DFT results

We ran AMSET without the carriers' screening of phonons (r²SCAN's bands fitted to HSE06's, with spin-orbit coupling) on ScSbTe3 (Pnma) and found that its fraction of hole scattering due to polar phonons in the pure crystal at 600 K is 97 %, its best-to-worst-axis S²σ ratio at 600 K from AMSET, at the hole concentration that maximises the best-axis S²σ is 39.6, its maximum p-type power factor along the best axis at 600 K from AMSET is 20.5 μW/(cm K²), its electrical conductivity σ computed with AMSET for 10¹⁹ cm⁻³ hole doping at 600 K is 12 S/cm and its AMSET-calculated mobility at 600 K for a hole concentration of 10¹⁹ cm⁻³ is 7 cm²/Vs.
When Ba2Hf7O16 (R-3) is calculated with Boltzmann equation in r²SCAN, the wave-like tunneling fraction of the lattice thermal conductivity at room temperature from the Boltzmann transport equation with r2SCAN is 13.99 %, the ratio of largest to smallest principal lattice thermal conductivity at room temperature from the phonon Boltzmann equation at the r²SCAN level is 1.56, the smallest eigenvalue of the κ_L tensor at room temperature (r2SCAN-BTE) is 3.93 W m⁻¹ K⁻¹, the r2SCAN Boltzmann-equation mean phonon linewidth relative to frequency at room temperature is 2.67 % and the κ_l,avg at room temperature (r²SCAN) is 4.67 W m⁻¹ K⁻¹.